Formula  Space group  Case  Functional  Remark  Result
Hg7 Se6 Te1  #160  -  DFT (r2SCAN)  -  calculated density 7.798 g/cm³; average distance from each atom to its closest neighbor 2.689 Å; lattice parameter a 4.419 Å; c 75.77 Å; average distance from the Hg site to its 4 nearest neighbors 2.707 Å
Ag3 Bi1 Se4  #7  -  DFT (r2SCAN)  -  calculated density 6.259 g/cm³; average distance from each atom to its closest neighbor 2.590 Å; lattice parameter a 7.462 Å; lattice constant b 8.735 Å; c 7.380 Å; conventional unit cell angle β 110.6 deg
Pt3 Rh1  #221  +1.2% biaxial strain in the (001) plane  DFT (r2SCAN)  -  calculated density 19.01 g/cm³; average distance from each atom to its closest neighbor 2.758 Å; minimum first-shell distance around Pt 2.758 Å; maximum distance from Pt to its first-shell neighbors 2.795 Å; strain along the (001) plane normal -1.515 %
Sr2Pd3Sb4  P-4m2  -  DFT (r2SCAN)  -  calculated density 7.056 g/cm³; average distance from each atom to its closest neighbor 2.832 Å; lattice parameter a 4.607 Å; c 10.88 Å; average distance from the Pd site to its 4 nearest neighbors 2.650 Å
Ge1 Si5  #42  -  DFT (r2SCAN)  -  calculated density 2.725 g/cm³; average distance from each atom to its closest neighbor 2.356 Å; lattice parameter a 3.866 Å; lattice constant b 9.428 Å; c 28.50 Å; average distance from the Ge site to its 4 nearest neighbors 2.403 Å
Bi1 S2 Sc5 Se3 Si1  #8  -  DFT (r2SCAN)  -  calculated density 4.827 g/cm³; average distance from each atom to its closest neighbor 2.574 Å; lattice parameter a 6.797 Å; lattice constant b 12.04 Å; c 6.823 Å; conventional unit cell angle β 110.0 deg
Ba2 Ga1 Zn1  #44  -  DFT (r2SCAN)  -  calculated density 5.386 g/cm³; average distance from each atom to its closest neighbor 3.014 Å; average distance from the Ga site to its 2 nearest neighbors 2.540 Å
MgCdHg2Te4  P4mm  -  DFT (r2SCAN)  -  calculated density 7.734 g/cm³; average distance from each atom to its closest neighbor 2.984 Å; lattice parameter a 4.234 Å; c 12.56 Å; average distance from the Te site to its 6 nearest neighbors 3.044 Å
In3 K1 Sb2 Te2  #115  -  DFT-PBEsol  -  calculated density 4.703 g/cm³; average distance from each atom to its closest neighbor 2.888 Å; lattice parameter a 4.593 Å; c 14.77 Å; average distance from the K site to its 4 nearest neighbors 3.386 Å
Ge2 O7 Pb3  #167  -  DFT-PBEsol  -  calculated density 7.113 g/cm³; average distance from each atom to its closest neighbor 1.898 Å; lattice parameter a 10.40 Å; c 39.46 Å; average distance from the Ge site to its 4 nearest neighbors 1.769 Å
Hf2AuAl  I4/mmm  -  DFT (r2SCAN)  -  calculated density 12.95 g/cm³; average distance from each atom to its closest neighbor 2.964 Å; lattice parameter a 4.242 Å; c 8.280 Å; average distance from the Hf site to its 12 nearest neighbors 2.976 Å
Fe13Ge3  Pm-3m  +1.5% uniaxial strain along [110]  DFT (r2SCAN)  -  calculated density 8.137 g/cm³; average distance from each atom to its closest neighbor 2.479 Å; minimum first-shell distance around Fe 2.456 Å; maximum distance from Fe to its first-shell neighbors 2.547 Å; mean ε_trans -0.646 %
Au1 Hf3 N1  #221  +1% biaxial strain in the (110) plane  DFT (r2SCAN)  -  calculated density 14.54 g/cm³; average distance from each atom to its closest neighbor 2.374 Å; minimum first-shell distance around N 2.194 Å; maximum distance from N to its first-shell neighbors 2.215 Å; strain along the (110) plane normal -0.880 %
CaRhH6  R-3m  -  DFT (r2SCAN)  -  calculated density 3.639 g/cm³; average distance from each atom to its closest neighbor 1.762 Å; lattice parameter a 4.875 Å; c 9.914 Å; mean distance between the H site and its first-shell neighbors 1.638 Å
Ag4 Co1 Ni3  #6  -  DFT-PBEsol  doubtful  calculated density 10.14 g/cm³; average distance from each atom to its closest neighbor 2.519 Å; lattice parameter a 5.530 Å; lattice constant b 2.705 Å; c 7.296 Å; conventional unit cell angle β 90.69 deg
Ga1 Sn3  #221  -  DFT (r2SCAN)  -  calculated density 7.000 g/cm³; average distance from each atom to its closest neighbor 3.293 Å; lattice parameter a 4.657 Å; average distance from the Sn site to its 12 nearest neighbors 3.293 Å